| crystal | symmetry | system | method | remark | result |
|---|---|---|---|---|---|
| hydrogenated amorphous silicon nitride (SiN:H) with 20% H (modelled as Si44N62H26) | - | reaction Si-H + H2 → Si-H + H2 of one molecule with one Si-H bond, at one 1.47 Å bond picked for a low product, with the attacked Si bonded to 1 H and 3 N, and the leaving H to 1 Si | r²SCAN+rVV10 | this method missed its lab check on reaction energies; the glass is a bond-switching model; an exchange, so it measures only a rearrangement of the glass | reaction energy (from the free gas and the empty glass, with the by-product removed to the gas, negative if favourable) 0.00 eV |
| amorphous InGaZnO4 | - | Ga atom (bonded to 4 O; 3.58 Å from the defect) at an O vacancy (charge 0; the missing O was bonded to 1 Ga and 3 Zn; nearest metals Zn at 1.7 Å, Zn at 1.8 Å, Ga at 1.8 Å, Zn at 2.6 Å and In at 3.4 Å) | LAK on r²SCAN geometries | such values missed their lab check; a learned potential made the glass | quadrupole coupling C_Q of ⁷¹Ga 17.4 MHz |
| H-transfer step from adsorbed NH2NH to the Ru(0001) surface, NH2NH* → NH2N* + H* | - | - | rev-vdW-DF2 | - | N-H distance in the transition state (breaking bond) 1.47 Å; magnitude of the transition state's imaginary frequency (rigid slab) 1251 cm-1; net Bader charge on the adsorbate in the transition state -0.38 e; zero-point correction to the forward barrier -0.21 eV |
| hexagonal SiC (silicon carbide) | #186 | 4H polytype, [2-1-10] uniaxial compression, all other stress components zero | r²SCAN | past the first instability in r2SCAN | true compressive stress (at 18% compressive strain) 145.2 GPa; true compressive stress (at 20% compressive strain) 151.3 GPa; true compressive stress (at 21% compressive strain) 148.5 GPa; true compressive stress (at 22% compressive strain) 137.7 GPa |
| two-atom system of uncharged Be and Os in free space | - | energy: CM frame, scattering: classical, potential: repulsive part, state: lowest found | scalar-relativistic MP2 | not checked against measurements | momentum-transfer cross section (at 100 eV) 2.33 Å²; momentum-transfer cross section (at 300 eV) 1.33 Å²; momentum-transfer cross section (at 1000 eV) 0.627 Å²; momentum-transfer cross section (at 3000 eV) 0.278 Å² |
| wurtzite GaN with Ge on 6.25% of the cation sites and compensating vacancies on 2.08% of the cation sites | - | stress-free, one quasi-random Ga44Ge3N48 cell, single domain | r²SCAN+rVV10 | not checked against measurements | piezoelectric constant e33 0.81 C/m²; piezoelectric constant e31 -0.42 C/m²; piezoelectric constant e15 -0.31 C/m²; piezoelectric constant e31,f of a clamped film -0.62 C/m² |
| SiF2CH3(ads) → SiFCH3(ads) + F(ads) on Si-terminated tetragonal WSi2(112) | - | - | rev-vdW-DF2 | not checked against measurements | reaction energy (each species adsorbed separately) -0.19 eV |
| gaseous MnOF2 | - | name: difluorooxomanganese | ωB97M-V//ωB97X-D3(BJ) | not checked against measurements; the double hybrid and the other functionals disagree | vertical electron affinity 2.18 eV |
| MoO(HCl)NCl2 adsorbate on the mixed molybdenum/nitrogen termination of beta-Mo2N(001) | - | - | r²SCAN+rVV10//rev-vdW-DF2 | the same calculation in rev-vdW-DF2 missed its lab check; some starts fell apart, so it may be short-lived | formation energy (against Mo(s), HCl(g), NH3(g), H2O(g) and H2(g)) -5.18 eV |
| monoclinic zirconium dioxide | - | carbon-for-oxygen substitution next to a missing oxygen atom, charge -1, spin 1/2, on the O site with 4 Zr at a mean 2.21 Å and the O site with 3 Zr at a mean 2.09 Å, about C1 symmetry, nucleus: O with 3 Zr at 2.05 to 2.16 Å, 3.6 Å from the atom with the most spin | HSE | - | net p spin on the atom (in its PAW sphere) 0.010 electrons |
| surface step Si2H6* + I* ⟶ SiH3SiH2* + HI* on Mo3Si(110) terminated by Si | - | - | r²SCAN+rVV10//rev-vdW-DF2 | not checked against measurements; an adsorbate has partly split | reaction energy (each species adsorbed separately) 0.57 eV |
| hydroxylated m-HfO2(-111) slab with 2.3 singly coordinated and 2.3 bridge-bonded OH groups per nm² of surface | - | Cl atom (in Cl3Zr; bonded to Zr) of reacted ZrCl4 (split into Cl3Zr (on Hf and O) and Cl (on Hf)), adsorbate coverage of 0.76 per nm² | HSE06 ΔSCF on r²SCAN+rVV10 geometries | not checked against measurements; other products may be lower | core-level Cl 2p3/2 binding-energy shift (relative to Cl bonded to Zr in gaseous ZrCl4) -2.69 eV |